Formula & Case & Theory & Net Bader charge on the adsorbate [e] & Vacuum level shift on adsorption [eV] \\
\hline
H2 adsorbed on hydroxylated bixbyite In2O3(111) with 3.4 × 10¹⁴ bridging OH per cm² & coverage 0.56 per nm², intact & r²SCAN+rVV10 & 0.00 & -0.02 \\
GeBr4-adsorbed hydroxylated α-Al2O3 (0001) surface, 15.3 bridging OH groups/nm² & coverage 0.73 per nm², intact & r²SCAN+rVV10 & 0.03 & -0.02 \\